crystal  symmetry  functional  result
Fr$_{3}$KH$_{4}$  Cmmm, No. 65  r²SCAN+rVV10  shortest K–H bond length 2.96 Å; shortest Fr–H bond length 3.12 Å
Rb2AsBr5  I4mm  r²SCAN+rVV10  shortest As–Br bond length 2.35 Å; shortest Rb–Br bond length 3.60 Å
ordered BaTe$_{0.5}$S$_{0.5}$  Pmmn, No. 59  r²SCAN+rVV10  Pugh ratio (K/G) 1.74; v$_{l}$ 3.75 km s⁻¹; S-wave velocity V$_{S}$ 2.14 km s⁻¹; average sound speed v$_{avg}$ 2.38 km s⁻¹; Debye temperature T$_{D}$ 211 K; glass limit of κ$_{lat}$ 0.40 W/m-K
K$_{2}$CuCdF$_{6}$  Cmmm, No. 65  r²SCAN+U  volume 14.9 Å³ per atom